Computed values

Task: estimate the GGA-PBEsol result for a K-on-Rb substitution in As3Cd4Rb (R-3m, rhombohedral) (1 out of 4).
Answer: density of states N(E) averaged over approximately EF ± 0.4 eV 0.082 states/eV per atom

Task: estimate the GGA-PBE result for a neutral Al-on-V antisite in D022 VAl3 (I4/mmm) (36-atom cell).
Answer: density of states N(E) averaged over approximately EF ± 0.4 eV 0.377 states/eV per atom

Q: What does r2SCAN meta-GGA give for cubic AgSe (silver selenide) (F-43m, no. 216)?
A: The density of states N(E) averaged over approximately EF ± 0.4 eV is 0.815 states/eV per atom.

Task: estimate the PBE+D3(BJ) result for monoclinic NbSnSe3S (Pm, no. 6).
Answer: density of states N(E) averaged over approximately EF ± 0.4 eV 0.367 states/eV per atom and mixing enthalpy with respect to P2/m NbSnS4 and P2/m NbSnSe4 -5.237 meV atom⁻¹

Task: estimate the r2SCAN meta-GGA result for the O_N defect (site 3 of 5) in trigonal Ga6N5P (P3m1, no. 156) (20% O).
Answer: density of states N(E) averaged over approximately EF ± 0.4 eV 0.119 states/eV per atom

Q: What does revPBE give for the Au_Sb^0 defect in orthorhombic AuBeSb (gold beryllium antimonide) (Cmc2_1, no. 36) (24-atom cell)?
A: The density of states N(E) averaged over approximately EF ± 0.4 eV is 0.188 states/eV per atom.

Task: estimate the LAK result for cubic Laves phase SrPd2 (Fd-3m, no. 227).
Answer: density of states N(E) averaged over approximately EF ± 0.4 eV 0.383 states/eV per atom

Q: What does GGA-PBE give for the Ge_Si defect (next to 2 Co, 2 Ni and 6 Si) in orthorhombic CoNi3Si8 (cobalt nickel silicide) (Cmmm, no. 65) (12.5% Ge)?
A: The density of states N(E) averaged over approximately EF ± 0.4 eV is 0.217 states/eV per atom.

Q: What does GGA-PBEsol give for tetragonal Rb4FeSbCl12 (P4/mmm, no. 123)?
A: The density of states N(E) averaged over approximately EF ± 0.4 eV is 0.198 states/eV per atom, the spin polarization near EF is 42.70 % and the maximum atom-resolved spin moment is 3.931 Bohr magnetons.

Task: estimate the optB88-vdW result for the B_N defect in rhombohedral Ta3CN2 (R32, no. 155) (1 in 8).
Answer: density of states N(E) averaged over approximately EF ± 0.4 eV 0.533 states/eV per atom

Task: estimate the GGA-PBEsol result for a neutral Ge-on-Si antisite (next to 1 C) in Si2CGe (R3m) (28-atom cell).
Answer: density of states N(E) averaged over approximately EF ± 0.4 eV 0.145 states/eV per atom

Q: What does GGA-PBEsol give for Ti3Mo3Al11Ga (Cm) (far pair) (remark: doubtful: the cells may differ in a second way, such as a distortion that only some of them made, so their differences needn't come from the stated change)?
A: The density of states N(E) averaged over approximately EF ± 0.4 eV is 0.611 states/eV per atom.

Q: What does r2SCAN meta-GGA give for MnCoAl2 (P4/mmm) (remark: doubtful)?
A: The density of states N(E) averaged over approximately EF ± 0.4 eV is 0.461 states/eV per atom, the spin polarization near EF is -49.58 % and the maximum atom-resolved spin moment is 2.783 Bohr magnetons.

Q: What does GFN1-xTB (tight binding) give for the In_Si defect (site 1 of 5) in trigonal GeSi5C5Sn (P3m1, no. 156) (1 in 15)?
A: The density of states N(E) averaged over approximately EF ± 0.4 eV is 0.036 states/eV per atom.

Task: estimate the GFN1-xTB (tight binding) result for monoclinic Ge3Si3C (Cm, no. 8).
Answer: density of states N(E) averaged over approximately EF ± 0.4 eV 0.085 states/eV per atom

Q: What does GGA-PBEsol give for a neutral Cu vacancy in L12 AuCu3 (Pm-3m) (32-atom cell)?
A: The density of states N(E) averaged over approximately EF ± 0.4 eV is 0.288 states/eV per atom.